- Sc5NbRu6 (space group Immm): r2SCAN electric field gradient Vzz at Nb 0.65 ×10²¹ V/m², quadrupole asymmetry parameter for niobium 0.81, abs(CQ) for Nb 5.01 MHz, highest-frequency Nb NQR line 0.788 MHz
- TiVCP (space group P-3m1): r2SCAN electric field gradient Vzz at Ti 0.18 ×10²¹ V/m², quadrupole asymmetry parameter for titanium 0.00, abs(CQ) for Ti 1.10 MHz, highest-frequency Ti NQR line 0.235 MHz, electric field gradient Vzz at V -0.43 ×10²¹ V/m², quadrupole asymmetry parameter for vanadium 0.00
- BaAu2In5 (space group C2/m): r2SCAN electric field gradient Vzz at Ba 7.41 ×10²¹ V/m², quadrupole asymmetry parameter for barium 0.12, abs(CQ) for Ba 42.3 MHz, highest-frequency Ba NQR line 21.2 MHz
- SnTaTe2 (space group P-6m2): r2SCAN+rVV10 electric field gradient Vzz at Sn 11.1 ×10²¹ V/m², quadrupole asymmetry parameter for tin 0.00, electric field gradient Vzz at Ta -14.1 ×10²¹ V/m², quadrupole asymmetry parameter for tantalum 0.00, abs(CQ) for Ta 1078 MHz, highest-frequency Ta NQR line 231 MHz
- C13H13NO4 (space group C2): r2SCAN+rVV10 electric field gradient Vzz at N -3.18 ×10²¹ V/m², quadrupole asymmetry parameter for nitrogen 0.12, abs(CQ) for N 1.57 MHz, highest-frequency N NQR line 1.23 MHz
- CaAl2TeO6 (space group C2/c): r2SCAN electric field gradient Vzz at Ca 2.43 ×10²¹ V/m², quadrupole asymmetry parameter for calcium 0.46, abs(CQ) for Ca 2.40 MHz, highest-frequency Ca NQR line 0.503 MHz, electric field gradient Vzz at Al 2.49 ×10²¹ V/m², quadrupole asymmetry parameter for aluminum 0.91
- SrRh2SnAs (space group P4/nmm): r2SCAN electric field gradient Vzz at As -5.07 ×10²¹ V/m², quadrupole asymmetry parameter for arsenic 0.00, abs(CQ) for As 38.1 MHz, highest-frequency As NQR line 19.1 MHz
- Zr13Co2 (space group P-1): r2SCAN electric field gradient Vzz at Co 6.66 ×10²¹ V/m², quadrupole asymmetry parameter for cobalt 0.61, abs(CQ) for Co 67.6 MHz, highest-frequency Co NQR line 13.9 MHz
- La3In2Ga (space group P-3m1): r2SCAN electric field gradient Vzz at In -1.42 ×10²¹ V/m², quadrupole asymmetry parameter for indium 0.00, abs(CQ) for In 26.5 MHz, highest-frequency In NQR line 4.42 MHz, electric field gradient Vzz at Ga 1.76 ×10²¹ V/m², quadrupole asymmetry parameter for gallium 0.00
- RaTa2O6 (space group Pbam): r2SCAN electric field gradient Vzz at Ra 28.5 ×10²¹ V/m², quadrupole asymmetry parameter for radium 0.14, electric field gradient Vzz at Ta 16.9 ×10²¹ V/m², quadrupole asymmetry parameter for tantalum 0.49, abs(CQ) for Ta 1297 MHz, highest-frequency Ta NQR line 271 MHz
- Tl2CuBrCl3 (space group Cmmm): r2SCAN+U+rVV10 electric field gradient Vzz at Br -5.19 ×10²¹ V/m², quadrupole asymmetry parameter for bromine 0.34, abs(CQ) for Br 38.7 MHz, highest-frequency Br NQR line 19.7 MHz
- C12H14ClN3 (space group P-1): r2SCAN+rVV10 electric field gradient Vzz at Cl 34.0 ×10²¹ V/m², quadrupole asymmetry parameter for chlorine 0.08, abs(CQ) for Cl 67.2 MHz, highest-frequency Cl NQR line 33.6 MHz
- MoNiP (space group Pnma): r2SCAN electric field gradient Vzz at Mo -8.13 ×10²¹ V/m², quadrupole asymmetry parameter for molybdenum 0.00, abs(CQ) for Mo 4.32 MHz, highest-frequency Mo NQR line 1.30 MHz, electric field gradient Vzz at Ni 2.05 ×10²¹ V/m², quadrupole asymmetry parameter for nickel 0.57
- Pd8InGe2 (space group Immm): r2SCAN electric field gradient Vzz at In 2.81 ×10²¹ V/m², quadrupole asymmetry parameter for indium 0.38, abs(CQ) for In 52.4 MHz, highest-frequency In NQR line 8.62 MHz, electric field gradient Vzz at Ge 4.65 ×10²¹ V/m², quadrupole asymmetry parameter for germanium 0.30
- KDy(SO4)2·H2O (space group P21/c): r2SCAN electric field gradient Vzz at K -0.98 ×10²¹ V/m², quadrupole asymmetry parameter for potassium 0.85, abs(CQ) for K 1.42 MHz, highest-frequency K NQR line 0.792 MHz
- KPt4B4 (space group I4/m): r2SCAN electric field gradient Vzz at K 1.50 ×10²¹ V/m², quadrupole asymmetry parameter for potassium 0.00, abs(CQ) for K 2.18 MHz, highest-frequency K NQR line 1.09 MHz, electric field gradient Vzz at B 1.14 ×10²¹ V/m², quadrupole asymmetry parameter for boron 0.95
- TlBaIO6 (space group P-31c): r2SCAN electric field gradient Vzz at Tl 17.9 ×10²¹ V/m², quadrupole asymmetry parameter for thallium 0.00, electric field gradient Vzz at Ba -7.08 ×10²¹ V/m², quadrupole asymmetry parameter for barium 0.00, abs(CQ) for Ba 40.4 MHz, highest-frequency Ba NQR line 20.2 MHz
- La3Al2Si3 (space group Cmcm): r2SCAN electric field gradient Vzz at Al -1.12 ×10²¹ V/m², quadrupole asymmetry parameter for aluminum 0.04, abs(CQ) for Al 3.96 MHz, highest-frequency Al NQR line 1.19 MHz
- SrMg6In6 (space group Immm): r2SCAN electric field gradient Vzz at Sr -1.44 ×10²¹ V/m², quadrupole asymmetry parameter for strontium 0.75, abs(CQ) for Sr 10.6 MHz, highest-frequency Sr NQR line 1.69 MHz
- KCrSn2Br8 (space group P-1): r2SCAN+U+rVV10 electric field gradient Vzz at K -1.75 ×10²¹ V/m², quadrupole asymmetry parameter for potassium 0.45, abs(CQ) for K 2.55 MHz, highest-frequency K NQR line 1.32 MHz, electric field gradient Vzz at Cr 2.51 ×10²¹ V/m², quadrupole asymmetry parameter for chromium 0.11
- Y2Ni2Zn (space group Immm): r2SCAN electric field gradient Vzz at Zn 7.31 ×10²¹ V/m², quadrupole asymmetry parameter for zinc 0.58, abs(CQ) for Zn 21.6 MHz, highest-frequency Zn NQR line 6.11 MHz
- Fe4Ni7Pd (space group P-1): r2SCAN electric field gradient Vzz at Pd 1.49 ×10²¹ V/m², quadrupole asymmetry parameter for palladium 0.68, abs(CQ) for Pd 23.7 MHz, highest-frequency Pd NQR line 6.62 MHz
- PbFe3(PO4)(SO4)(OH)6 (space group R3m): r2SCAN+U electric field gradient Vzz at S -1.35 ×10²¹ V/m², quadrupole asymmetry parameter for sulfur 0.06, abs(CQ) for S 2.27 MHz, highest-frequency S NQR line 1.14 MHz
- C24H30Cl4N4O2 (space group P-1): r2SCAN+rVV10 electric field gradient Vzz at O -12.7 ×10²¹ V/m², quadrupole asymmetry parameter for oxygen 0.80, abs(CQ) for O 7.89 MHz, highest-frequency O NQR line 2.15 MHz